crystal & case & theory & remark & result \\
\hline
O vacancy in amorphous Ga–Zn–O with a cation ratio Ga:Zn of 1:5 & number of atoms: 150, sample index: 5 & HSE06 + transition-state theory with r²SCAN prefactors & a learned potential made the glass; not checked against measurements & log10 of the defect diffusion coefficient in cm²/s at 100 °C, with the Fermi level at the CBM and trapping at charge 0 -24.1; log10 of the defect diffusion coefficient in cm²/s at 200 °C, with the Fermi level at the CBM and trapping at charge 0 -19.0; log10 of the defect diffusion coefficient in cm²/s at 300 °C, with the Fermi level at the CBM and trapping at charge 0 -15.8; log10 of the defect diffusion coefficient in cm²/s at 400 °C, with the Fermi level at the CBM and trapping at charge 0 -13.5 \\
oxygen vacancy, amorphous InGaZnO$_4$, 3 K/ps cooling & averaged across samples & HSE06 (relaxed in HSE06) + transition-state theory with r²SCAN prefactors & a learned potential made the glass; not checked against measurements & log10 diffusion coefficient (cm²/s) of the defect with charge +2 at T = 100 °C -22.2; log10 diffusion coefficient (cm²/s) of the defect with charge +2 at T = 200 °C -17.7; log10 diffusion coefficient (cm²/s) of the defect with charge +2 at T = 300 °C -14.7; log10 diffusion coefficient (cm²/s) of the defect with charge +2 at T = 400 °C -12.7 \\